- amorphous InGaZnO4 (cooled at 3 K/ps), In atom (bonded to 6 O; 3.90 Å from the defect) (the higher in coupling of 2 such) at an O vacancy holding one H (charge -1; as H on metal; the missing O was bonded to 1 In, 1 Ga and 1 Zn; nearest metals In at 1.7 Å, Ga at 1.8 Å, Zn at 2.1 Å, Zn at 2.8 Å and Ga at 3.1 Å): r2SCAN (remark: such values missed their lab check, which had only other elements; a learned potential made the glass; metals trap two of the electrons, and in HSE06 such forms are almost never as stable as charge +1) ¹¹⁵In NQCC (C_Q) 223 MHz, EFG asymmetry parameter η 0.86